First-principles data

Q: What does AM05 give for AgGaZr2 (P4/mmm, no. 123)?
A: The energy of formation is -0.4 eV per atom.

Task: estimate the PBEsol result for MgPt6Si (P4/mmm, no. 123).
Answer: energy of formation -0.5 eV per atom

Task: estimate the LDA result for Hf3InMn2 (Cmmm, no. 65).
Answer: energy of formation -0.1 eV per atom

Task: estimate the r2SCAN result for BiHgLaO (P4/nmm, no. 129).
Answer: energy of formation -1.7 eV per atom

Task: estimate the WC result for Cu7Ga (Fm-3m).
Answer: energy of formation -0.1 eV per atom

Task: estimate the PET-MAD-S 1.6 (machine-learned potential) result for Cu2TlAlS3Se (P1).
Answer: energy of formation -0.6 eV per atom

Q: What does LDA give for Ca2AgAs (Fm-3m) (remark: doubtful: it includes the strain energy of another functional's geometry)?
A: The energy of formation is -0.8 eV per atom.

Task: estimate the vdW-DF3-opt1 result for Ag2MgS4Si (I-42m, no. 121).
Answer: energy of formation -0.7 eV per atom

Q: What does HSE06 give for Br4CsOV (C2, no. 5)?
A: The energy of formation is -1.5 eV per atom.

Task: estimate the PBEsol result for RbZn2BO3Cl2 (R32).
Answer: energy of formation -1.9 eV per atom

Q: What does HSE06 give for C2Ge3Si3 (Pmm2, no. 25)?
A: The energy of formation is 0.4 eV per atom.

Q: What does PBEsol give for CuTaN2 (R-3m)?
A: The energy of formation is -0.4 eV per atom.

Task: estimate the PBEsol result for NiAlP (F-43m).
Answer: energy of formation -0.6 eV per atom

Q: What does rVV10 give for Pd3TeSe5 (P3m1)?
A: The energy of formation is -0.3 eV per atom.

Q: What does HSE06 give for KIBr (C2/m)?
A: The energy of formation is -1.3 eV per atom.

Task: estimate the HSE06 result for HgTlAs3O6 (R3).
Answer: energy of formation -1.0 eV per atom